Simulation summary

We ran MACE-MPA-0 (machine-learned potential) on NbIr2Co (space group Amm2, orthorhombic) (remark: without LO-TO splitting) and found that its highest phonon wavenumber at q = 0 (without LO–TO splitting) is 202 1/cm.
When Ge6SnSe8 (space group R-3, rhombohedral) ([1-100], [0001] shear strain component = +1.2%) is calculated with rev-vdW-DF2 (remark: doubtful: the gap is so narrow that the bands may be inverted), the m_h* (harmonic average over directions) is 1.028 m_e.